Computed values

gas-phase reaction Ru(C6H6)(chd) → Ru(C6H6) + chd, chd: 1,3-cyclohexadiene by ωB97M-V//PBE0-D3(BJ) (remark: not checked against measurements; unsure, as CCSD(T) disagrees) => enthalpy of reaction at 298 K 329.9 kJ/mol
gas-phase insertion TiCpCl3 + SiCl2 → Ti(SiCl3)CpCl2 by r2SCAN-D4//ωB97X-D3(BJ) (remark: the same calculation in ωB97M-V missed its lab check on transition metals' reaction enthalpies) => ΔH_rxn at 298 K -118.2 kJ/mol
gas-phase reaction SiBr(CH3)3 → C2H6 + SiBrCH3 by ωB97M-V//PBE0-D3(BJ) (remark: not checked against measurements) => enthalpy of reaction at 298 K 241.7 kJ/mol
gas-phase silyl group transfer between NbF5 and Si2H6 producing Nb(SiH3)F4 and SiH3F by r2SCAN-D4//ωB97X-D3(BJ) (remark: not checked against measurements) => ΔH_rxn at 298 K 45.8 kJ/mol